DFT results

At the PBEsol on HSE06 geometries level, the Mg–As complex (Mg_{C}–As_{C}) in diamond (carbon) (charge 0, spin 1/2, about C3v symmetry, nucleus: C with 4 C at 1.52 to 1.55 Å, 2.79 Å from the atom with the most spin, mean of 3 alike) shows a ¹³C Fermi contact term a of 7.65 MHz, a dipolar ¹³C hyperfine coupling constant T (A∥ = a_iso + 2T) of 1.72 MHz and a Voronoi spin population of the atom of 0.013 electrons.
According to r²SCAN on HSE06 geometries, C on Si's site next to N on C's site in 4H-SiC (P63mc) (4H polytype, charge 0, spin 1/2, on the hexagonal site of C and the quasi-cubic site of Si, about Cs symmetry, nucleus: C with 4 Si at 1.88 to 1.90 Å, 4.41 Å from the atom with the most spin) (remark: in a test radical the isotropic part was over 25% off the all-electron value) has a ¹³C Fermi contact term a of 18.9 MHz and a dipolar ¹³C hyperfine coupling constant T (A∥ = a_iso + 2T) of 1.79 MHz.